compound; case; method; remark; result
clean Si(001)-2×1; gain peak (mostly the Ge-H stretch of GeH bonded to three Si) in the infrared difference spectrum (after less before, reacting groups only, field normal to the surface, 20 cm-1 line width) of the step AsH3(g) → AsH2* + H* (at the two atoms of one dimer (bare Si and bare Ge)), 2.4 nm² cell; r²SCAN+rVV10; "not checked against measurements; this method's intensities are noisy on Si and Ge, and weak ones by twofold or more; the product may have lower forms"; infrared intensity gained (per cell, as that of one line of the same height) 20 km/mol
silicon at the [1-10] tilt Σ3 (111) symmetric coincidence-site-lattice grain boundary in BCC W; one solute atom per 0.70 nm²; RPBE; only its sign in r2SCAN was checked against measurements; Rice-Wang change in the work of separation per solute atom (negative if embrittling) (solute left where the cleavage finds it) -0.51 eV
freestanding polar orthorhombic (Pmn2_1) HfO2 (110) slab with 4 cation layers; indexed on a 3.4 × 5.1 × 3.8 Å cell, bare; one-shot HSE06 on r²SCAN+rVV10 orbitals and geometries; "not checked against measurements; the k-mesh can miss a band edge"; "ionisation energy (mean of both faces) 7.60 eV; electron affinity (mean of both faces) 2.31 eV; theoretical band gap (counting any surface states) 5.29 eV"
single Ru adatom atop a coherently strained Co monolayer on Ru(0001); -; DFT (PBEsol); "the adatom is metastable, as it's lower once it enters or rearranges the surface; it's partly embedded in the top layer; functionals disagree on its spin; the added element's arrangement is assumed"; "distance to the nearest Co atom (at its lowest site) 2.21 Å; height above the clean surface's outermost atom (at its lowest site) 0.78 Å; Bader charge (at its lowest site) -0.14 e; magnitude of its Hirshfeld spin moment (at its lowest site) 0.48 μB"
extra H atom at an interstitial site near the amorphous SiO2/amorphous InGaZnO4 interface; 1.9 Å into the amorphous InGaZnO4 from interface 2, bonded to 1 O at charge +1, bonded to 1 Zn at charge -1; HISS; "one site in one model; a metastable level in HSE06; the glass itself may hold the carrier; the H stays a proton, with its electrons on the stack's own atoms; the same calculation in HSE06 missed its lab check"; transition level above valence band of amorphous InGaZnO4 (0/-1) 2.95 eV
amorphous WO3 with 4.1 OH per nm² (a model of tungsten's native oxide); "reaction O-H* + MoCl5 → O-MoCl4* + HCl at a full inhibitor layer of butylphosphonic acid (bound by BuPO3H2 + OH* → PC4H10O3* + H2O; 1.4 per nm²), less one molecule per cell,, 1.46 nm² cell, gas at 10 Pa"; transition-state theory on r²SCAN+rVV10; "not checked against measurements; one patch of a glass that a learned potential made; with estimated vibrations"; "log10 of the prefactor of the reaction from the adsorbed state in s⁻¹ (400 °C) 13.2; log10 of the rate constant of the reaction from the adsorbed state in s⁻¹ (400 °C) 8.3"
gas-phase DEA reaction TaF5 + e⁻ → TaF4 + F⁻; -; r²SCAN-D4//ωB97X-D3(BJ); not checked against measurements; thermochemical threshold energy at 0 K 2.81 eV
amorphous In-Ga-Zn-O (In:Ga:Zn = 1:1:4); O atom (neighbours Zn at 1.98 Å (which has 4 O), Zn at 1.98 Å (4 O), Zn at 2.04 Å (5 O), In at 2.27 Å (6 O)), defect-free, quenched sample 4, 1 eV broadening, energy scale calibrated to ZnO's measured peak; r²SCAN with half a core hole; "such values missed their lab check; a learned potential made the glass"; "onset of the O K-edge absorption (where the cross-section reaches 0.25 Mb) 531.51 eV; centroid of the O K-edge absorption (over 528 to 548 eV) 538.66 eV; peak energy of the O K-edge absorption (1st of 3 peaks) 534.2 eV; peak energy of the O K-edge absorption (2nd of 3 peaks) 538.4 eV; peak energy of the O K-edge absorption (3rd of 3 peaks) 540.8 eV"